Simulation summary

Mn₄Se₂STe [#121]
functional: r2SCAN
remark: not the ground state
maximum local spin moment: 4.483 μ_B

Ba₂ScFeO₆ [#123], spins parallel
functional: rVV10
maximum local spin moment: 2.445 μ_B

KLuFeCl6 [P312]
functional: TPSS
maximum local spin moment: 3.537 μ_B

beta-oxygen (O)
functional: rev-vdW-DF2
maximum local spin moment: 0.813 μ_B

IrAl₂BiO₈ [#65]
functional: HSE06
maximum local spin moment: 1.187 μ_B

Sc₂FeVO₆ [#146], -2.4% biaxial strain in the (0001) plane
functional: r2SCAN
maximum local spin moment: 3.915 μ_B

RuAgF₆ [#148]
functional: SCAN
remark: doubtful: the run may have ended in a false, metastable or unconverged electronic or spin state
maximum local spin moment: 0.370 μ_B

CuCrTe₂ [#166]
functional: HSE06
maximum local spin moment: 3.388 μ_B

Ba₂IrCuO₆ [#87], +3% biaxial strain in the (100) plane, other dimensions held
functional: HSE06
remark: doubtful
maximum local spin moment: 0.752 μ_B

PuBr3-type NdBr₃
functional: TASK
maximum local spin moment: 2.946 μ_B

LiMnSbO [#51], on the lattice of LiMnAsO
functional: HSE06
maximum local spin moment: 3.339 μ_B

HMnOCl [#36]
functional: r2SCAN
maximum local spin moment: 4.543 μ_B

C₆H₁₅Cl₃CuN₂O [#33], at 1 GPa
functional: rVV10
maximum local spin moment: 0.559 μ_B

Mn₆S₄SeTe [#8], on the lattice of Cd6S4SeTe
functional: r2SCAN+rVV10
maximum local spin moment: 4.618 μ_B

CuMnCl₃I [#1]
functional: r2SCAN
maximum local spin moment: 3.970 μ_B

C₁₄H₂₄CoN₂O₁₅As₄ [#15], on the lattice of C14H24CoN2O15P4
functional: r2SCAN+rVV10
maximum local spin moment: 2.632 μ_B